crystal	space group	system	theory	remark	result	lab value
Cs1 Fr1 H4 Pt2 Rb2	Amm2, no. 38	-	DFT-r2SCAN	doubtful	hole mass (harmonic mean over directions) 1.120 m_e	-
C1 N5 Nb6	P-6m2, no. 187	-	DFT-r2SCAN	-	phonon-limited resistivity at 300 K 24.8 μΩ cm	-
Cu1 Sb2 Sn1	Cmmm, no. 65	-	DFT-PBEsol	-	computed band gap 0.00 eV	-
Au1 In1 Ni1 Sn1	P3m1, no. 156	-	DFT-r2SCAN	-	density of states within about 0.2 eV of the Fermi level 0.482 states/eV per atom; mean Fermi velocity 7.925 10⁵ m/s; Drude plasma energy (mean over directions) 7.026 eV; Drude plasma energy (in the basal plane) 7.805 eV; Drude plasma energy (along c) 5.127 eV; resistivity times mean free path, ρλ (mean over directions) 9.261 10⁻¹⁶ Ω m²	-
BaP2O6 (barium metaphosphate)	P-31m, no. 162	-	DFT-PBEsol	-	lowest optical phonon at the zone centre (negative if imaginary) 101.2 cm⁻¹; mean electronic relative permittivity 3.301; long-wavelength refractive index (mean over directions) 1.817; birefringence (extraordinary less ordinary index) -0.003	BaP2O6 (amorphous): refractive index = 1.5899 (at 546.06 nm, melt-quenched glass)
MnSn2 (manganese distannide)	I4/mcm, no. 140	-	DFT-PBEsol	-	net moment 0.68 μB/atom	-
Cu1 Hf1 In1 Ni1	F-43m, no. 216	(001) in-plane biaxial strain of -2%	optB86b-vdW	-	computed band gap 0.00 eV	-
Sn2NiF6	P-3	-	DFT-HSE06	doubtful: it includes the strain energy of another functional's geometry	energy of formation -2.22 eV/atom	-
GeO	P213	-	DFT (LDA)	-	volume 13.6 Å³/atom	-
Cu3 Ni3 Pt2	Fmmm, no. 69	-	HSEsol	doubtful	elastic Debye temperature 315.9 K	-
ilmenite zinc metastannate	-	[0001] axis strained by +3.6%, remaining dimensions unchanged	DFT-PBEsol	-	energy relative to the unstrained cell 9.396 meV/atom; uniaxial stress, positive in tension 7.141 GPa	-
Mg2Hg2SSe3	P3m1	-3% biaxial strain in the (10-10) plane	DFT-HSE06	-	computed smallest direct gap 0.893 eV; energy relative to the unstrained cell 11.14 meV/atom; mean in-plane stress, positive in tension -2.191 GPa	-
Ga1 Sr1 Zn2	R-3m, no. 166	-	DFT-HSE06	-	transverse speed of sound in a polycrystal 2.010 km/s; elastic Debye temperature 232.5 K	-
Hg2 Mg1 S6 Zn3	P3m1, no. 156	-	PET-OMAD-S+D3(BJ) (machine-learned potential)	-	volume 21.0 Å³/atom	-
K3 Sb1 Se3	R3m, no. 160	-	DFT (LDA)	-	hole mass (harmonic mean over directions) 1.057 m_e	-
As1 Ba2 In1 O6	Fm-3m, no. 225	-	DFT-PBEsol	-	shear modulus (Hill average) 90.94 GPa; Young's modulus (Hill average) 226.4 GPa; elastic constant C11 259.8 GPa; elastic constant C12 91.60 GPa; elastic constant C44 95.83 GPa; Poisson's ratio (Hill average) 0.244	-